First-principles data

crystal  symmetry  theory  result
SrLaAuIn  #216  DFT (r2SCAN)  first-neighbor distance r(La–Au) 3.38 Å; first-neighbor distance r(La–In) 3.38 Å; first-neighbor distance r(Sr–Au) 3.38 Å
W2MoSe2S4  #156  r2SCAN+rVV10  first-neighbor distance r(Mo–S) 2.41 Å; first-neighbor distance r(W–S) 2.42 Å; first-neighbor distance r(W–Se) 2.51 Å
RbNiPuSe3  #11  r2SCAN+rVV10  first-neighbor distance r(Ni–Se) 2.36 Å; first-neighbor distance r(Pu–Se) 2.83 Å; first-neighbor distance r(Rb–Se) 3.43 Å
Ca2SnBr6  #166  r2SCAN+rVV10  first-neighbor distance r(Ca–Br) 2.90 Å; first-neighbor distance r(Sn–Br) 2.99 Å
YRhIr2Ga4  #166  DFT (r2SCAN)  first-neighbor distance r(Ir–Ga) 2.55 Å; first-neighbor distance r(Rh–Ga) 2.56 Å; first-neighbor distance r(Y–Ga) 2.96 Å
K4InI5  #166  r2SCAN+rVV10  first-neighbor distance r(In–I) 3.49 Å; first-neighbor distance r(K–I) 3.49 Å
CaMgRhIn3  #51  DFT (r2SCAN)  first-neighbor distance r(Mg–Rh) 2.65 Å; first-neighbor distance r(Rh–In) 2.77 Å; first-neighbor distance r(Ca–Rh) 3.05 Å
Ti3NbS8  #166  r2SCAN+rVV10  first-neighbor distance r(Ti–S) 2.42 Å; first-neighbor distance r(Nb–S) 2.46 Å